First-principles data

QSGW run on BOF in Pca2_1, #29 finished: smallest direct gap from quasiparticle self-consistent GW = 15.01 eV
Boltzmann equation in r2SCAN+rVV10 run on ReMoS3Cl in P-1, #2, temperature: 300 finished: r2SCAN BTE lattice thermal conductivity at 300 K, averaged over x, y and z = 25.40 W m-1 K-1, mean relative phonon linewidth at 300 K (BTE, r2SCAN) = 0.38 %, r2SCAN BTE coherent share of κ_lat at 300 K = 0.53 %
r²SCAN run on OsNbSb in F-43m, #216, (100) face finished: surface energy = 2.40 J/m²
GW (G₀W₀@r2SCAN) run on NaMg2AlS4 in Pmn21 finished: calculated energy band gap = 5.66 eV
r²SCAN run on ScYO2S in P3m1, #156, (11-20) face finished: surface energy = 1.20 J/m²
r²SCAN run on InGa3Al3 in I4mm finished: charge-current spin polarization Pj (majority spin positive) = 0.00 %, ħω_p (minimum over directions) = 8.35 eV, intraband plasma frequency maximised over crystal directions = 10.17 eV, resistivity–mean free path product = 7.3 10⁻¹⁶ Ω m², product of bulk resistivity and mean free path along the most favourable axis = 6.5 10⁻¹⁶ Ω m², resistivity times electron mean free path along the axis where the product is largest = 9.5 10⁻¹⁶ Ω m²
r2SCAN, harmonic run on BaCsP in F-43m, #216, element: Ba finished: one-dimensional root-mean-square displacement of barium at 298 K from r2SCAN = 0.163 Å
r²SCAN run on FePtSb6 in C2/m finished: energy relative to competing phases = -7 meV per atom
r2SCAN+U run on Cu2Zn3(AsO4)3 in C2/c, temperature: 300 (remark: without scattering by spins) finished: largest eigenvalue of κ_lat (r2SCAN+U, phonon BTE, T = 300 K) = 2.93 W m-1 K-1, average κL at 300 K without isotope scattering (r2SCAN+U, phonon BTE) = 2.23 W m-1 K-1, κph,a (300 K, r2SCAN+U BTE) = 2.83 W m-1 K-1, r2SCAN+U phonon thermal conductivity in the b direction at 300 K from the Boltzmann transport equation = 1.72 W m-1 K-1, lattice thermal conductivity along the c axis at 300 K (BTE, r2SCAN+U) = 2.01 W m-1 K-1
r²SCAN run on CuSi2P3 in Cc, #9, (13-3) face finished: surface energy = 0.97 J/m²
r2SCAN+U run on PtFeKO4 in P2_1/m, #11 finished: V/N = 14.5 A^3/atom
Boltzmann equation in PET-MAD, on a structure that the potential relaxed and DFT didn't run on SnTiOs2 in Fm-3m, #225, temperature: 300 finished: Tr(κL)/3 at 300 K (BTE, ML interatomic potential) = 25.90 W m-1 K-1, largest principal value of the lattice thermal conductivity tensor at 300 K (machine learning interatomic potential, phonon BTE) = 25.90 W m-1 K-1, lowest directional lattice thermal conductivity at 300 K from the Boltzmann transport equation with a machine-learning interatomic potential = 25.90 W m-1 K-1, κL,max/κL,min at 300 K (MLIP, BTE) = 1.00, mean lattice contribution to the thermal conductivity at 300 K with all elements monoisotopic (Boltzmann equation, machine-learnt potential) = 28.31 W m-1 K-1, average phonon broadening relative to mode frequency at 300 K from the BTE with a machine-learning force field = 0.28 %
r2SCAN+U run on CrAl18Y9Ca3SiO48 in P1, #1 finished: V/N = 10.8 A^3/atom
r²SCAN run on ThFeTe in F-43m, #216 finished: density = 10.10 g/cm3, energy relative to competing phases = 480 meV per atom, cohesive energy = 4.64 eV per atom
r2SCAN+rVV10 run on NbO2 in Pbcn finished: variation of reflectance R with polarisation at 1550 nm = 19 points
phonons alone in r2SCAN, at 300 K run on AlCu5Ni2 in P4/mmm, #123, spin-orbit: if heavy finished: ρph(300 K) = 3.22 μΩ-cm, electron MFP at 300 K (r²SCAN, incl. SOC correction if any) = 29.9 nm
r²SCAN run on Be3Ni2Si in P-3m1, #164 finished: net spin moment = 0.00 Bohr magnetons per atom
GGA-PBEsol run on Pd2Cu2H3 in Cmmm finished: K0 = 178 GPa
r2SCAN+rVV10, from the Fermi surface run on PdTa2Se6 in C2/m, #12 finished: mean plasma frequency = 1.58 eV
HSE06 run on olivine InLiGeO4 finished: net spin moment = 0.00 Bohr magnetons per atom
r²SCAN run on AlNaKRbH2F4 in P4_2/mmc, #131, (111) face finished: surface energy = 0.50 J/m²
perturbation theory (r2SCAN) run on InGaTeSe in R3m, temperature: 600, bands: hse06, carriers: electrons, doping: 19 finished: high-frequency dielectric constant used as input to AMSET = 7.9
r²SCAN run on Al5ZnAs6 in P31m, #157, (21-30) face finished: surface energy = 0.75 J/m²
r²SCAN run on Zn6TlNaK2O8 in P1, #1 finished: enthalpy of formation = -1.47 eV per atom